Simulation summary

Crystal; Symmetry; System; Functional; net magnetization [μB/atom]
B₈FeMn; #12; in the unit cell of MoFeB₈; PBE+rVV10L; 0.05